First-principles data

LaRuSi [P4/nmm] (r2SCAN structure) was studied in r²SCAN, where its resistivity–mean free path product for transport along a, constant-λ approximation equals 17.6 ×10⁻¹⁶ Ω m², its resistivity–mean free path product for transport along c, constant-λ approximation equals 12.5 ×10⁻¹⁶ Ω m² and its ρλ product (constant mean free path, from the direction-averaged conductivity) equals 15.5 ×10⁻¹⁶ Ω m².
W2CoB2 [Immm] was studied in LAK (remark: not checked against measurements), where its resistivity–mean free path product for transport along a, constant-λ approximation equals 10.3 ×10⁻¹⁶ Ω m², its ρ₀λ product along b (constant mean free path approximation) equals 7.98 ×10⁻¹⁶ Ω m², its resistivity–mean free path product for transport along c, constant-λ approximation equals 15.0 ×10⁻¹⁶ Ω m² and its ρλ averaged over directions at constant λ equals 10.4 ×10⁻¹⁶ Ω m².
Within r²SCAN, LaNiPO [P4/nmm] (r2SCAN structure) is found to have a resistivity–mean free path product for transport along a, constant-λ approximation of 11.4 ×10⁻¹⁶ Ω m², a resistivity–mean free path product for transport along c, constant-λ approximation of 1770 ×10⁻¹⁶ Ω m² and a ρλ product (constant mean free path, from the direction-averaged conductivity) of 17.1 ×10⁻¹⁶ Ω m².
A15 IrMo$_{3}$ (r2SCAN structure) was studied in LAK (remark: the lattice has imaginary phonons at 295 K in one or more functionals), where its ρ₀λ figure of merit in the constant-mean-free-path approximation equals 10.1 ×10⁻¹⁶ Ω m².
Pd5HgAs [P4/mmm] (r2SCAN structure) was studied in r²SCAN, where its resistivity–mean free path product for transport along a, constant-λ approximation equals 14.3 ×10⁻¹⁶ Ω m², its resistivity–mean free path product for transport along c, constant-λ approximation equals 12.6 ×10⁻¹⁶ Ω m² and its ρλ product (constant mean free path, from the direction-averaged conductivity) equals 13.7 ×10⁻¹⁶ Ω m².
Within HSE, rock salt lanthanum monotelluride (r2SCAN structure) (remark: without dispersion, so weakly bound layers or chains may lie too far apart) is found to have a ρ₀λ figure of merit in the constant-mean-free-path approximation of 13.8 ×10⁻¹⁶ Ω m².
Ga$_{3}$Pd$_{2}$La [P6/mmm] (r2SCAN structure) was studied in LAK, where its resistivity–mean free path product for transport along a, constant-λ approximation equals 10.9 ×10⁻¹⁶ Ω m², its resistivity–mean free path product for transport along c, constant-λ approximation equals 17.6 ×10⁻¹⁶ Ω m² and its ρλ product (constant mean free path, from the direction-averaged conductivity) equals 12.5 ×10⁻¹⁶ Ω m².
Be$_{2}$Zr [P6/mmm] was studied in GGA-PBEsol (remark: not checked against measurements; the lattice has imaginary phonons at 295 K in one or more functionals), where its resistivity–mean free path product for transport along a, constant-λ approximation equals 12.6 ×10⁻¹⁶ Ω m², its resistivity–mean free path product for transport along c, constant-λ approximation equals 6.74 ×10⁻¹⁶ Ω m² and its ρλ averaged over directions at constant λ equals 9.78 ×10⁻¹⁶ Ω m².